DFT results

At the rev-vdW-DF2 level, AlCpI adsorbed on Al-terminated Al3Ta(110) shows a shortest bond from adsorbate Al to surface Ta of 2.62 Å, a shortest bond from adsorbate Al to surface Al of 2.89 Å, a shortest bond from adsorbate I to surface Al of 2.85 Å, a longest Al-C bond length within the adsorbate of 2.47 Å, a longest C-C bond length within the adsorbate of 1.45 Å and a Al-I bond length within the adsorbate of 2.77 Å.